ScIn3O6 (space group R-3)
functional: PBEsol
remark: doubtful
hole effective mass (harmonic mean over directions): 2.292 m_0

Al6P5As (space group P3m1)
functional: PBEsol
hole effective mass (harmonic mean over directions): 0.382 m_0
Voigt–Reuss–Hill shear modulus: 44.69 GPa
VRH Young's modulus: 113.9 GPa
stiffness matrix element C11: 152.8 GPa
stiffness matrix element C12: 55.01 GPa

ordered Cd0.5Zn0.5SnO2 (space group Imm2), at 3 GPa
functional: LDA
remark: doubtful
hole effective mass (harmonic mean over directions): 0.405 m_0

Cs2ZnS2 (space group Ibam)
functional: PBEsol
remark: doubtful
hole effective mass (harmonic mean over directions): 1.555 m_0